Relaxed structures from a DFT study of interstitial H in amorphous In-Ga-Mg oxide (In:Ga:Mg = 1:1:1)

They can include metastable forms and reference structures, such as a clean host or a free molecule. Learned potentials proposed many of the starting structures, and made any amorphous part.

A periodic cell (Ga22HIn22Mg22O88, charge +1), relaxed in r2SCAN:
155
Lattice="12.3275 0 0 0 12.3275 0 0 0 12.3275" pbc="T T T"
O 11.194 3.577 0.283
Mg 3.18 9.147 0.524
Mg 7.701 1.557 0.571
In 0.982 3.17 0.564
H 4.863 11.511 0.647
O 5.92 2.688 0.707
In 4.099 3.885 0.749
O 6.529 10.058 0.728
Mg 2.308 0.182 0.906
In 11.327 5.66 0.876
In 6.592 7.862 0.89
Mg 2.397 6.577 1.045
O 4.448 7.709 0.957
O 4.347 12.203 1.089
O 11.184 0.922 1.245
O 1.032 5.155 1.341
Ga 10.241 8.72 1.267
O 7.171 5.404 1.429
O 8.658 7.859 1.357
O 11.519 10.149 1.538
O 2.736 2.437 1.588
In 9.97 11.713 1.837
O 11.524 7.477 1.876
O 7.871 0.151 2.105
O 8.519 2.602 2.062
Mg 10.37 3.207 2.185
Ga 7.27 10.777 2.273
In 6.743 3.705 2.476
O 2.793 9.684 2.478
O 10.044 5.171 2.567
O 0.073 3.08 2.67
O 4.686 4.266 2.748
Mg 8.377 6.433 2.686
O 1.431 12.135 2.747
O 8.966 10.086 2.811
Mg 0.74 10.241 2.923
Mg 4.133 11.229 2.885
O 6.445 7.37 2.983
O 2.722 6.475 3.058
In 12.213 1.145 3.255
Mg 3.694 2.481 3.32
In 1.374 4.678 3.429
Mg 4.755 6.207 3.436
O 5.908 10.481 3.44
Ga 11.746 7.292 3.702
Ga 2.68 8.267 3.698
O 10.281 0.362 3.86
O 3.968 0.594 3.935
In 8.356 1.453 3.907
O 0.829 8.43 4.02
Ga 5.922 8.748 4.03
O 10.066 7.877 4.319
O 6.82 2.943 4.396
O 10.024 3.032 4.396
Ga 10.064 4.913 4.449
O 12.055 5.613 4.426
Ga 9.911 9.715 4.365
O 11.623 10.448 4.415
O 2.595 3.465 4.614
O 8.309 5.675 4.59
O 4.269 8.191 4.616
Mg 2.143 12.279 4.726
O 0.332 0.715 5.307
O 2.062 10.349 5.258
O 7.257 0.353 5.378
O 5.236 5.817 5.396
O 6.957 8.652 5.571
In 5.085 0.461 5.706
Ga 0.428 9.609 5.748
O 9.277 10.788 5.71
Ga 11.01 12.027 5.652
In 6.917 4.459 5.909
Mg 7.132 10.694 5.948
In 8.564 7.312 5.961
In 3.654 4.573 6.052
O 5.146 10.732 6.188
In 10.461 2.837 6.442
O 10.37 5.122 6.378
O 2.025 5.695 6.407
Mg 5.224 7.666 6.417
O 2.993 0.382 6.494
Mg 0.101 5.137 6.452
O 0.454 8.138 6.813
O 10.059 0.835 6.914
O 0.103 3.215 6.881
In 3.292 10.429 6.941
O 5.213 3.607 6.966
O 11.838 10.801 6.957
Mg 7.839 1.304 7.065
In 1.399 1.627 7.076
O 8.403 3.264 7.087
O 9.842 8.502 7.068
O 7.512 6.056 7.314
O 3.447 8.112 7.377
Ga 9.502 10.223 7.522
O 5.796 0.976 7.603
Ga 1.765 7.09 7.567
O 7.69 10.644 7.844
Mg 11.316 7.734 8.126
In 9.203 5.085 8.24
O 0.026 5.994 8.223
Ga 4.761 2.383 8.258
O 2.947 2.726 8.34
O 5.914 8.111 8.456
O 2.33 10.446 8.741
O 0.656 0.705 8.851
Mg 10.118 0.664 8.945
O 8.219 1.238 9.033
In 0.27 10.892 8.973
O 9.75 6.92 9.149
Ga 4.033 7.698 9.106
Ga 6.823 9.575 9.079
O 10.25 10.984 9.069
Mg 6.536 6.292 9.177
Mg 6.455 0.242 9.356
O 2.216 6.827 9.415
O 10.59 4.012 9.525
O 4.622 5.961 9.56
O 12.322 8.815 9.612
O 7.607 4.642 9.677
Ga 12.242 4.896 9.669
O 5.799 2.319 9.822
Ga 7.576 2.784 9.801
O 5.755 10.805 9.986
In 2.042 1.805 10.097
Mg 3.074 4.753 10.238
O 3.681 0.428 10.317
O 8.122 9.651 10.45
In 3.571 10.711 10.386
O 1.177 3.854 10.483
O 10.68 1.413 10.65
Ga 1.027 7.618 10.58
O 3.949 8.648 10.7
Ga 10.284 7.099 10.828
Ga 9.977 10.305 10.826
O 12.055 6.29 11.02
Ga 10.242 3.119 11.117
O 11.811 11.161 11.116
O 3.535 2.971 11.242
O 6.616 6.816 11.324
O 6.814 0.374 11.513
O 8.411 2.967 11.515
Mg 4.641 6.865 11.488
In 4.938 1.413 11.642
Ga 7.312 10.912 11.598
O 10.575 8.719 11.698
Ga 11.728 0.528 11.827
In 7.743 5.098 11.818
O 9.66 5.797 11.927
O 1.108 1.243 11.978
O 3.375 5.517 12.07
O 2.264 10.761 12.133
Mg 0.413 9.821 12.213
O 9.147 11.251 12.215
O 1.518 8.094 12.301

A periodic cell (Ga22HIn22Mg22O88, charge +1), relaxed in HSE06:
155
Lattice="12.3275 0 0 0 12.3275 0 0 0 12.3275" pbc="T T T"
O 11.177 3.563 0.295
Mg 3.174 9.136 0.521
Mg 7.693 1.564 0.574
In 0.947 3.139 0.612
H 4.848 11.509 0.648
O 5.909 2.667 0.713
In 4.095 3.883 0.744
O 6.572 10.073 0.74
Mg 2.311 0.151 0.863
In 11.308 5.638 0.892
In 6.61 7.887 0.89
Mg 2.348 6.563 1.038
O 4.486 7.751 0.951
O 4.335 12.188 1.102
O 11.198 0.879 1.245
O 1.005 5.132 1.349
Ga 10.259 8.691 1.251
O 7.197 5.376 1.431
O 8.663 7.872 1.391
O 11.51 10.125 1.54
O 2.727 2.466 1.579
In 9.969 11.7 1.847
O 11.525 7.451 1.879
O 7.878 0.152 2.098
O 8.516 2.592 2.067
Mg 10.357 3.207 2.217
Ga 7.263 10.792 2.303
In 6.74 3.691 2.468
O 2.782 9.676 2.474
O 10.045 5.166 2.585
O 0.063 3.054 2.686
O 4.7 4.258 2.73
Mg 8.37 6.423 2.69
O 1.435 12.129 2.737
O 8.951 10.114 2.845
Mg 0.744 10.236 2.924
Mg 4.109 11.228 2.881
O 2.719 6.472 3.035
O 6.442 7.367 2.972
In 12.213 1.116 3.251
Mg 3.681 2.48 3.303
In 1.359 4.677 3.425
Mg 4.76 6.202 3.406
O 5.884 10.47 3.434
Ga 11.745 7.295 3.71
Ga 2.679 8.257 3.681
O 10.284 0.365 3.861
O 3.968 0.601 3.938
In 8.361 1.457 3.904
O 0.833 8.427 4.017
Ga 5.913 8.737 4.023
O 10.085 7.894 4.342
O 6.851 2.97 4.395
O 10.016 3.036 4.403
O 12.061 5.613 4.427
Ga 9.92 9.726 4.371
O 11.632 10.45 4.42
Ga 10.065 4.916 4.468
O 2.612 3.502 4.582
O 8.33 5.701 4.61
O 4.261 8.185 4.606
Mg 2.14 12.271 4.725
O 0.336 0.709 5.299
O 2.069 10.344 5.26
O 7.258 0.357 5.362
O 5.248 5.826 5.373
O 6.948 8.655 5.562
In 5.08 0.442 5.695
O 9.294 10.787 5.727
Ga 11.021 12.024 5.663
Ga 0.438 9.611 5.751
In 6.922 4.47 5.91
In 3.666 4.601 6.01
In 8.549 7.33 5.971
Mg 7.128 10.698 5.951
O 5.144 10.734 6.195
In 10.472 2.83 6.434
O 10.39 5.09 6.388
O 2.036 5.683 6.423
Mg 5.213 7.675 6.41
O 2.989 0.368 6.482
Mg 0.119 5.108 6.463
O 0.464 8.139 6.812
O 10.073 0.843 6.914
O 0.112 3.183 6.869
In 3.291 10.436 6.938
Mg 7.834 1.327 7.045
O 5.201 3.666 6.98
O 11.863 10.806 6.958
In 1.399 1.595 7.096
O 8.412 3.274 7.079
O 9.825 8.496 7.087
O 7.525 6.051 7.314
O 3.453 8.109 7.384
Ga 9.481 10.215 7.532
O 5.796 1.011 7.562
Ga 1.77 7.087 7.565
O 7.679 10.641 7.839
Mg 11.322 7.724 8.113
Ga 4.763 2.407 8.234
In 9.205 5.074 8.237
O 0.039 5.987 8.219
O 2.948 2.665 8.334
O 5.918 8.108 8.465
O 2.331 10.462 8.729
O 0.675 0.698 8.871
Mg 10.1 0.658 8.94
O 8.212 1.251 9.014
In 0.276 10.892 8.968
O 9.77 6.894 9.142
Ga 4.039 7.698 9.112
Ga 6.775 9.608 9.079
O 10.246 10.979 9.063
Mg 6.533 6.291 9.18
Mg 6.459 0.244 9.315
O 2.217 6.835 9.412
O 10.592 4.018 9.544
O 4.626 5.974 9.589
O 12.32 8.816 9.607
O 7.608 4.639 9.683
Ga 12.248 4.895 9.667
O 5.798 2.288 9.8
Ga 7.566 2.783 9.807
O 5.666 10.85 9.88
In 2.045 1.833 10.113
Mg 3.077 4.783 10.275
O 8.084 9.716 10.443
In 3.553 10.712 10.378
O 3.604 0.424 10.45
O 1.193 3.864 10.469
O 10.67 1.401 10.647
Ga 1.025 7.62 10.57
O 3.946 8.656 10.694
Ga 10.308 7.082 10.814
Ga 9.986 10.304 10.817
O 12.063 6.286 11.015
Ga 10.239 3.104 11.119
O 11.816 11.149 11.108
O 3.573 3.005 11.224
O 6.63 6.82 11.346
O 6.816 0.37 11.501
O 8.406 2.972 11.512
Mg 4.651 6.884 11.505
In 4.947 1.423 11.627
Ga 7.371 10.947 11.646
O 10.545 8.71 11.68
Ga 11.723 0.515 11.819
In 7.759 5.114 11.819
O 9.666 5.815 11.939
O 1.091 1.255 11.982
O 3.387 5.536 12.102
O 2.252 10.735 12.132
Mg 0.42 9.823 12.218
O 9.186 11.262 12.214
O 1.511 8.087 12.294

A periodic cell (Ga22HIn22Mg22O88, charge -1), relaxed in r2SCAN:
155
Lattice="12.3275 0 0 0 12.3275 0 0 0 12.3275" pbc="T T T"
H 4.478 10.613 0.025
In 1.127 3.371 0.245
O 11.25 3.587 0.176
Mg 7.679 1.573 0.585
Mg 3.182 9.23 0.576
O 6.732 9.965 0.745
O 5.928 2.739 0.775
In 4.21 4.046 0.813
In 11.28 5.667 0.878
In 6.615 7.844 0.869
Mg 2.019 0.032 0.959
Mg 2.391 6.599 1.006
O 4.436 7.683 0.968
O 11.104 0.987 1.23
O 0.946 5.26 1.248
O 8.704 7.782 1.311
Ga 10.227 8.724 1.311
O 7.224 5.42 1.416
O 3.835 0.558 1.465
O 11.481 10.168 1.561
O 2.546 3.165 1.797
In 9.949 11.738 1.809
O 11.527 7.487 1.878
Mg 10.405 3.12 2.003
O 8.534 2.583 2.08
O 7.86 0.155 2.159
Ga 7.296 10.767 2.273
In 6.803 3.739 2.525
O 10.025 5.088 2.525
O 2.765 9.746 2.509
O 12.277 3.095 2.714
Mg 8.419 6.428 2.688
Mg 4.144 11.345 2.72
O 4.833 4.429 2.774
O 8.997 10.06 2.793
Mg 0.699 10.245 2.923
O 1.301 12.173 2.854
O 2.73 6.477 3.021
O 6.508 7.429 2.968
Mg 3.541 2.079 3.08
In 1.472 4.5 3.235
In 12.136 1.216 3.38
Mg 4.8 6.314 3.381
O 5.882 10.528 3.399
Ga 11.8 7.236 3.689
Ga 2.684 8.268 3.666
O 10.26 0.312 3.89
In 8.367 1.442 3.963
O 0.842 8.427 4.015
Ga 5.931 8.803 3.996
O 3.923 0.438 4.094
O 10.086 7.852 4.251
Ga 9.953 9.696 4.346
O 6.885 2.941 4.434
Ga 10.123 4.819 4.403
O 12.093 5.541 4.357
O 10.013 2.948 4.489
O 11.655 10.43 4.458
O 2.647 3.274 4.551
O 8.363 5.638 4.567
O 4.293 8.188 4.559
Mg 2.108 12.203 4.825
O 0.292 0.687 5.41
O 5.303 5.86 5.354
O 2.076 10.31 5.393
O 7.229 0.338 5.461
O 6.986 8.662 5.523
O 9.315 10.765 5.694
Ga 10.981 12.003 5.709
In 5.044 0.403 5.819
In 3.72 4.54 5.784
Ga 0.435 9.582 5.784
In 6.956 4.467 5.913
In 8.601 7.303 5.9
Mg 7.164 10.677 5.99
O 2.083 5.604 6.346
O 5.173 10.685 6.346
Mg 0.143 5.076 6.364
O 10.393 5.07 6.353
Mg 5.256 7.694 6.385
In 10.434 2.809 6.541
O 2.955 0.353 6.611
O 0.518 8.096 6.805
O 0.096 3.19 6.923
O 5.212 3.669 6.918
O 10.013 0.8 6.991
O 9.964 8.442 6.958
O 11.802 10.739 7.025
In 1.417 1.652 7.136
In 3.292 10.408 7.088
Mg 7.738 1.299 7.161
O 8.381 3.251 7.172
O 7.561 6.074 7.29
O 3.47 8.072 7.34
Ga 1.817 6.996 7.5
Ga 9.629 10.148 7.498
O 5.722 1.045 7.683
O 7.818 10.47 7.799
O 0.056 5.956 8.132
Mg 11.391 7.709 8.102
In 9.241 5.125 8.23
Ga 4.784 2.545 8.285
O 5.95 8.09 8.439
O 2.971 2.805 8.476
O 0.771 0.672 8.911
O 2.41 10.464 8.928
Mg 9.919 0.571 9.008
O 8.059 1.204 9.132
O 9.8 6.973 9.126
Ga 4.066 7.626 9.052
Ga 6.903 9.545 9.07
In 0.313 10.894 9.058
O 10.249 10.938 9.09
Mg 6.557 6.284 9.162
O 2.236 6.74 9.35
O 10.622 4.034 9.467
O 4.661 5.891 9.512
Mg 6.063 0.406 9.579
Ga 12.276 4.918 9.613
O 0.041 8.806 9.62
O 7.665 4.679 9.677
Ga 7.507 2.818 9.835
O 5.708 2.518 9.905
O 5.886 10.789 9.986
In 2.186 1.66 10.134
Mg 3.117 4.67 10.157
O 3.926 0.411 10.298
O 1.202 3.861 10.42
Ga 1.135 7.615 10.546
O 8.146 9.592 10.499
O 10.669 1.432 10.577
O 3.925 8.541 10.62
In 3.688 10.669 10.632
Ga 10.366 7.153 10.801
O 12.103 6.315 10.94
Ga 9.923 10.325 10.855
Ga 10.244 3.141 11.046
O 11.741 11.202 11.137
O 6.599 6.802 11.312
O 3.387 2.876 11.491
O 8.424 2.988 11.519
Mg 4.623 6.877 11.468
O 6.665 0.392 11.646
Ga 7.219 10.919 11.559
O 10.621 8.756 11.727
Ga 11.692 0.59 11.817
In 7.782 5.129 11.81
O 9.705 5.812 11.844
O 1.087 1.282 12.005
O 3.352 5.511 11.993
In 4.754 1.267 12.058
Mg 0.291 9.753 12.176
O 2 10.756 12.181
O 9.089 11.366 12.168
O 1.546 8.094 12.277

A periodic cell (Ga22HIn22Mg22O88, charge -1), relaxed in HSE06:
155
Lattice="12.3275 0 0 0 12.3275 0 0 0 12.3275" pbc="T T T"
H 4.478 10.615 0.017
In 1.12 3.361 0.23
O 11.244 3.575 0.186
Mg 7.668 1.583 0.588
Mg 3.179 9.23 0.579
O 6.736 9.98 0.742
O 5.905 2.715 0.797
In 4.197 4.028 0.821
In 11.278 5.647 0.9
In 6.617 7.866 0.869
Mg 2.009 0.02 0.954
Mg 2.38 6.59 0.996
O 4.448 7.704 0.962
O 11.123 0.945 1.226
O 0.94 5.239 1.243
O 8.698 7.809 1.341
Ga 10.243 8.703 1.296
O 7.261 5.4 1.412
O 3.818 0.542 1.473
O 11.467 10.153 1.565
O 2.528 3.151 1.781
In 9.933 11.734 1.798
O 11.525 7.467 1.884
Mg 10.397 3.125 2.03
O 8.532 2.579 2.079
O 7.856 0.163 2.154
Ga 7.284 10.781 2.275
In 6.796 3.737 2.511
O 10.03 5.087 2.54
O 2.755 9.745 2.508
O 12.265 3.074 2.741
O 4.848 4.465 2.74
Mg 8.416 6.425 2.686
Mg 4.118 11.336 2.736
O 8.978 10.093 2.812
Mg 0.693 10.244 2.927
O 1.301 12.172 2.857
O 2.722 6.481 3.002
O 6.5 7.435 2.954
Mg 3.485 2.037 3.065
In 1.455 4.485 3.221
In 12.125 1.19 3.376
Mg 4.798 6.327 3.357
O 5.865 10.521 3.384
Ga 11.797 7.243 3.699
Ga 2.677 8.261 3.65
O 10.253 0.317 3.89
In 8.364 1.452 3.958
O 0.842 8.431 4.013
Ga 5.925 8.802 3.989
O 3.911 0.432 4.105
O 10.104 7.883 4.27
Ga 9.955 9.721 4.339
O 6.911 2.976 4.423
Ga 10.126 4.825 4.418
O 12.094 5.545 4.357
O 9.995 2.957 4.495
O 2.663 3.302 4.512
O 4.286 8.189 4.544
O 11.66 10.437 4.467
O 8.386 5.672 4.584
Mg 2.096 12.193 4.839
O 5.307 5.868 5.339
O 0.287 0.682 5.407
O 2.075 10.308 5.411
O 7.219 0.353 5.457
O 6.977 8.668 5.516
In 3.728 4.554 5.746
O 9.328 10.768 5.709
Ga 10.984 12.003 5.723
In 5.031 0.393 5.822
Ga 0.434 9.582 5.791
In 6.961 4.482 5.908
In 8.591 7.327 5.906
Mg 7.158 10.687 5.999
Mg 0.159 5.048 6.369
O 10.41 5.043 6.365
O 2.096 5.589 6.351
Mg 5.246 7.694 6.372
O 5.164 10.693 6.355
In 10.434 2.804 6.53
O 2.944 0.351 6.609
O 0.525 8.088 6.8
O 0.096 3.161 6.915
O 5.2 3.686 6.896
O 10.026 0.809 6.998
O 9.951 8.434 6.981
O 11.813 10.737 7.035
In 3.289 10.405 7.09
Mg 7.716 1.326 7.157
In 1.405 1.628 7.156
O 8.383 3.262 7.164
O 7.576 6.072 7.286
O 3.478 8.067 7.34
Ga 1.822 6.986 7.493
Ga 9.624 10.143 7.505
O 5.707 1.058 7.67
O 7.813 10.45 7.795
O 0.077 5.942 8.128
Mg 11.4 7.693 8.09
In 9.248 5.119 8.227
Ga 4.781 2.564 8.264
O 5.955 8.085 8.445
O 2.969 2.775 8.477
O 0.796 0.657 8.93
O 2.42 10.473 8.927
Mg 9.897 0.57 9.007
Ga 4.072 7.617 9.049
O 8.048 1.224 9.123
O 9.83 6.946 9.126
Ga 6.894 9.55 9.073
In 0.32 10.887 9.059
O 10.241 10.941 9.089
Mg 6.556 6.279 9.16
O 2.244 6.751 9.342
O 10.627 4.043 9.489
O 4.666 5.89 9.525
Mg 6.044 0.425 9.579
Ga 12.285 4.918 9.616
O 0.048 8.804 9.611
O 7.679 4.692 9.684
Ga 7.499 2.832 9.841
O 5.705 2.537 9.878
O 5.887 10.803 9.98
In 2.21 1.651 10.139
Mg 3.132 4.667 10.186
O 3.931 0.404 10.325
O 1.215 3.869 10.429
Ga 1.145 7.62 10.535
O 8.139 9.607 10.495
O 10.662 1.423 10.577
O 3.933 8.542 10.607
In 3.693 10.661 10.63
Ga 10.403 7.147 10.793
O 12.125 6.316 10.931
Ga 9.92 10.325 10.852
Ga 10.242 3.129 11.051
O 11.745 11.192 11.128
O 6.606 6.809 11.332
O 3.4 2.863 11.497
O 8.42 3.003 11.517
Mg 4.629 6.886 11.476
O 6.661 0.401 11.647
Ga 7.218 10.93 11.555
O 10.618 8.754 11.717
Ga 11.696 0.578 11.806
In 7.812 5.159 11.808
O 9.726 5.845 11.867
O 1.087 1.28 11.995
O 3.372 5.508 12.008
In 4.749 1.244 12.083
Mg 0.293 9.753 12.178
O 1.998 10.75 12.181
O 9.09 11.366 12.161
O 1.55 8.092 12.267

A periodic cell (Ga22HIn22Mg22O88, charge -1), relaxed in r2SCAN:
155
Lattice="12.3275 0 0 0 12.3275 0 0 0 12.3275" pbc="T T T"
Mg 7.703 1.675 0.348
O 11.146 3.538 0.276
In 0.981 3.354 0.428
O 6.089 3.119 0.455
Mg 3.232 9.121 0.464
In 4.146 4.111 0.788
O 6.657 9.969 0.879
Mg 2.391 0.105 0.963
In 11.085 5.626 0.956
O 4.542 7.779 1.011
In 6.65 7.766 1.004
O 4.125 0.922 1.052
Mg 2.155 6.717 1.148
O 11.228 0.897 1.265
O 0.777 5.288 1.323
Ga 10.242 8.706 1.32
O 7.315 5.412 1.5
O 8.707 7.78 1.465
O 11.547 10.122 1.527
O 2.535 3.255 1.843
In 10.031 11.675 1.825
O 8.508 2.334 1.998
O 11.466 7.436 1.969
Mg 10.36 3.033 2.18
O 2.268 9.112 2.247
Mg 5.182 0.101 2.391
In 6.858 3.705 2.489
O 7.186 12.3 2.479
O 9.938 5.006 2.648
H 3.596 10.161 2.595
Ga 7.165 10.444 2.634
O 12.304 3.005 2.715
O 4.853 4.321 2.799
O 9.077 10.079 2.766
O 1.439 12.06 2.765
Mg 8.383 6.424 2.853
O 4.131 10.909 2.917
Mg 0.688 10.114 2.954
O 2.675 6.328 3.126
O 6.471 7.262 3.137
In 12.279 1.069 3.309
In 1.348 4.552 3.321
Mg 3.712 2.738 3.351
Mg 4.757 6.216 3.563
O 10.212 0.268 3.792
Ga 11.648 7.155 3.784
Ga 2.563 8.12 3.772
O 4.387 1.042 3.916
In 8.286 1.317 3.929
Ga 5.952 8.864 3.958
O 0.705 8.249 4.248
Mg 2.906 11.851 4.195
O 9.947 7.806 4.33
O 9.96 2.863 4.435
O 6.988 2.971 4.411
Ga 9.917 9.648 4.363
O 11.613 10.41 4.421
Ga 10.016 4.73 4.538
O 11.962 5.475 4.487
O 4.279 8.141 4.51
O 2.496 3.433 4.708
O 8.335 5.597 4.743
O 2.1 10.18 5.141
O 12.283 0.92 5.425
O 7.297 0.33 5.513
O 5.155 5.723 5.561
O 6.837 8.613 5.66
O 9.27 10.728 5.715
Ga 10.897 11.946 5.656
In 5.166 0.649 5.767
Ga 0.441 9.58 5.754
In 6.851 4.381 6.012
In 8.448 7.329 6.003
Mg 7.086 10.655 6.018
O 5.125 10.817 5.98
O 2.99 0.257 6.178
In 3.558 4.441 6.166
In 10.857 2.555 6.305
Mg 5.172 7.612 6.356
O 10.383 4.713 6.466
Mg 0.139 5.052 6.476
O 2.031 5.719 6.451
O 5.125 3.209 6.719
In 3.322 10.424 6.844
In 1.521 1.484 6.943
O 11.824 10.797 6.946
O 9.966 0.801 6.98
O 0.336 3.177 7.013
O 0.516 8.257 6.99
O 9.882 8.458 7.015
Mg 7.892 1.2 7.183
O 7.484 6.036 7.355
O 3.49 8.123 7.386
O 8.042 3.209 7.512
Ga 1.791 7.114 7.584
Ga 9.525 10.158 7.553
O 5.769 0.806 7.746
O 7.725 10.525 7.864
In 9.2 5.063 8.24
O 12.297 6.005 8.181
Mg 11.311 7.748 8.165
Ga 4.749 2.263 8.296
O 2.957 2.677 8.258
O 5.935 8.135 8.564
O 2.398 10.48 8.685
O 0.763 0.656 8.795
Mg 10.082 0.608 9.009
In 0.306 10.876 8.956
O 8.204 1.097 9.149
O 9.705 6.948 9.14
Ga 4.06 7.751 9.136
O 10.271 10.941 9.103
Ga 6.837 9.598 9.186
Mg 6.546 6.34 9.278
O 2.184 6.841 9.423
Mg 6.427 0.281 9.542
Ga 7.612 2.873 9.471
O 10.587 4 9.496
Ga 12.185 4.935 9.643
O 4.6 6.004 9.608
O 12.262 8.866 9.622
O 7.606 4.738 9.726
O 5.829 2.431 9.798
O 5.737 10.821 10.023
In 2.035 1.865 10.059
O 3.751 0.561 10.16
Mg 3.009 4.916 10.32
In 3.615 10.817 10.36
O 1.133 3.906 10.473
Ga 0.946 7.635 10.549
O 10.826 1.418 10.609
O 8.11 9.751 10.565
O 3.93 8.706 10.717
Ga 10.18 7.085 10.849
Ga 9.979 10.343 10.894
O 11.967 6.32 10.963
Ga 10.252 3.095 11.07
O 11.854 11.175 11.172
O 8.445 2.92 11.33
O 3.452 3.149 11.282
O 6.585 6.766 11.407
O 6.704 0.372 11.624
In 4.883 1.617 11.621
Mg 4.625 6.952 11.556
O 10.47 8.713 11.732
Ga 7.292 10.941 11.798
Ga 11.822 0.567 11.859
In 7.607 4.938 11.852
O 9.553 5.747 11.898
O 1.199 1.317 12.037
O 2.397 10.811 12.146
O 3.251 5.695 12.15
O 1.487 8.15 12.196
Mg 0.519 9.879 12.285
O 9.148 11.412 12.25

A periodic cell (Ga22HIn22Mg22O88, charge -1), relaxed in HSE06:
155
Lattice="12.3275 0 0 0 12.3275 0 0 0 12.3275" pbc="T T T"
Mg 7.663 1.706 0.347
O 11.136 3.509 0.279
In 0.969 3.334 0.411
O 6.061 3.067 0.491
Mg 3.233 9.109 0.464
In 4.139 4.089 0.782
O 6.677 9.993 0.891
Mg 2.375 0.098 0.955
In 11.073 5.584 0.98
O 4.57 7.802 1.004
In 6.669 7.807 0.988
O 4.099 0.915 1.082
Mg 2.122 6.681 1.108
O 11.249 0.866 1.267
O 0.762 5.256 1.302
Ga 10.263 8.666 1.297
O 7.338 5.364 1.5
O 8.711 7.788 1.486
O 11.549 10.083 1.536
O 2.516 3.25 1.826
In 10.073 11.651 1.841
O 8.492 2.319 2.009
O 11.47 7.398 1.961
Mg 10.344 3.014 2.203
O 2.273 9.155 2.241
Mg 5.147 0.114 2.43
In 6.841 3.685 2.496
O 7.134 12.319 2.51
H 3.589 10.201 2.633
Ga 7.16 10.472 2.65
O 12.29 2.994 2.735
O 9.937 4.986 2.657
O 4.846 4.317 2.775
Mg 8.374 6.406 2.844
O 9.061 10.112 2.777
O 1.423 12.067 2.768
Mg 0.691 10.116 2.966
O 4.126 10.922 2.999
O 2.664 6.332 3.076
O 6.477 7.266 3.092
In 12.27 1.066 3.321
Mg 3.702 2.736 3.329
In 1.339 4.544 3.294
Mg 4.768 6.237 3.485
Ga 2.563 8.111 3.723
O 10.207 0.276 3.789
Ga 11.657 7.159 3.782
In 8.266 1.314 3.932
Ga 5.958 8.85 3.937
O 4.373 1.062 3.959
O 0.717 8.255 4.23
Mg 2.854 11.864 4.217
O 9.973 7.82 4.331
Ga 9.918 9.653 4.347
O 9.95 2.858 4.446
O 6.988 2.993 4.434
O 11.614 10.41 4.42
Ga 10.026 4.725 4.548
O 11.967 5.476 4.476
O 4.269 8.158 4.47
O 2.529 3.494 4.673
O 8.364 5.619 4.752
O 2.07 10.202 5.177
O 12.286 0.889 5.429
O 7.295 0.308 5.51
O 5.196 5.787 5.462
O 6.847 8.598 5.633
O 9.279 10.716 5.705
Ga 10.881 11.944 5.652
In 5.155 0.537 5.766
Ga 0.424 9.573 5.757
In 6.866 4.426 6.016
In 8.459 7.339 6.01
Mg 7.115 10.626 6.029
In 3.595 4.559 6.061
O 5.143 10.767 6.081
O 2.984 0.234 6.189
In 10.877 2.539 6.29
Mg 5.163 7.643 6.31
O 2.032 5.741 6.436
O 10.402 4.687 6.47
Mg 0.162 5.031 6.47
O 5.127 3.52 6.909
In 3.3 10.404 6.859
O 9.96 0.814 6.976
In 1.529 1.457 6.979
O 0.357 3.15 6.969
O 0.52 8.247 6.981
O 9.896 8.436 7.019
O 11.762 10.766 6.959
Mg 7.874 1.238 7.163
O 7.517 6.04 7.356
O 3.506 8.119 7.388
O 8.046 3.229 7.528
Ga 9.58 10.147 7.54
Ga 1.799 7.117 7.585
O 5.765 0.941 7.682
O 7.776 10.478 7.848
In 9.21 5.04 8.239
O 12.326 5.979 8.176
Mg 11.325 7.715 8.151
Ga 4.752 2.371 8.292
O 2.94 2.601 8.283
O 5.954 8.127 8.583
O 2.365 10.473 8.685
O 0.763 0.633 8.809
Mg 10.031 0.594 9.006
In 0.286 10.868 8.96
O 8.165 1.101 9.132
O 9.738 6.906 9.132
Ga 4.088 7.749 9.137
O 10.272 10.939 9.12
Ga 6.819 9.634 9.167
Mg 6.549 6.335 9.272
O 2.196 6.851 9.417
Mg 6.366 0.313 9.505
Ga 7.588 2.878 9.475
O 10.598 3.998 9.517
Ga 12.2 4.926 9.647
O 4.609 6.01 9.637
O 12.255 8.853 9.608
O 7.61 4.742 9.738
O 5.814 2.412 9.818
O 5.64 10.862 9.823
In 2.047 1.841 10.072
O 3.719 0.534 10.238
Mg 3.022 4.916 10.34
In 3.594 10.799 10.347
O 1.143 3.896 10.482
Ga 0.956 7.643 10.533
O 10.793 1.389 10.609
O 8.067 9.822 10.57
O 3.937 8.705 10.715
Ga 10.223 7.066 10.832
O 11.994 6.317 10.95
Ga 9.982 10.337 10.894
Ga 10.245 3.071 11.07
O 11.863 11.152 11.187
O 8.436 2.93 11.333
O 3.462 3.142 11.288
O 6.604 6.772 11.43
O 6.698 0.356 11.616
In 4.865 1.589 11.648
Mg 4.641 6.955 11.564
O 10.436 8.699 11.714
Ga 11.81 0.55 11.85
In 7.644 4.968 11.851
O 9.58 5.762 11.909
Ga 7.362 10.982 11.856
O 1.18 1.311 12.028
O 3.275 5.691 12.162
O 1.488 8.144 12.189
O 2.403 10.799 12.153
Mg 0.551 9.884 12.312
O 9.191 11.407 12.272
